SCAN run on Al4Ru3Fe (P4/mmm) finished: density of states N(E) averaged over approximately EF ± 0.2 eV = 0.541 states/eV per atom, DOS spin polarization near EF = -8.44 %, maximum local spin moment = 2.287 Bohr magnetons
WC run on Ga3Ag2Ca (P6/mmm) finished: density of states N(E) averaged over approximately EF ± 0.2 eV = 0.278 states/eV per atom
vdW-DF-C09 run on CdPd5As (P4/mmm), fixed Pd5InAs cell finished: density of states N(E) averaged over approximately EF ± 0.2 eV = 0.336 states/eV per atom
HSE06+D3(BJ) run on AuZrCl6 (P-1), (010) biaxial strain, ε∥ = -3%, ε⊥ = 0 finished: density of states N(E) averaged over approximately EF ± 0.2 eV = 0.507 states/eV per atom, total energy per atom referenced to zero strain = 13.17 meV atom⁻¹, mean in-plane stress (negative in compression) = -3.089 GPa
TPSS run on Ru2GeSb (Pmc2_1) finished: density of states N(E) averaged over approximately EF ± 0.2 eV = 0.362 states/eV per atom
HSE run on TaHf3N4 (P4/mmm), fixed Hf3ZrN4 cell finished: density of states N(E) averaged over approximately EF ± 0.2 eV = 0.272 states/eV per atom
r²SCAN run on WNb7 (I4/mmm) finished: density of states N(E) averaged over approximately EF ± 0.2 eV = 1.232 states/eV per atom
r2SCAN-L run on Al5Hf (Cmmm), uniaxially strained by +2% along [001] finished: density of states N(E) averaged over approximately EF ± 0.2 eV = 0.547 states/eV per atom, total energy per atom referenced to zero strain = 1.459 meV atom⁻¹, uniaxial tensile stress (negative in compression) = 1.813 GPa
r²SCAN run on ZrSc2N3 (P-3m1) finished: density of states N(E) averaged over approximately EF ± 0.2 eV = 0.167 states/eV per atom, direction-averaged Drude plasma frequency = 4.913 eV, Drude ħω_p (ab-plane component) = 5.471 eV, directionally averaged resistivity–mean free path product = 16.82 10⁻¹⁶ Ω m², in-plane ρ0 × λ (⊥ c) = 13.72 10⁻¹⁶ Ω m², (ρλ)_c = 30.72 10⁻¹⁶ Ω m²
r²SCAN run on RhVTaTi (F-43m) finished: density of states N(E) averaged over approximately EF ± 0.2 eV = 1.027 states/eV per atom, avg. Fermi velocity vF = 2.677 10⁵ m/s, direction-averaged Drude plasma frequency = 4.311 eV, directionally averaged resistivity–mean free path product = 10.08 10⁻¹⁶ Ω m²
r²SCAN run on BiNiTe (Pmn2_1) finished: density of states N(E) averaged over approximately EF ± 0.2 eV = 0.587 states/eV per atom
r2SCAN+SOC run on CuPt5 (P4/mmm), fixed Au5Cu cell finished: density of states N(E) averaged over approximately EF ± 0.2 eV = 1.417 states/eV per atom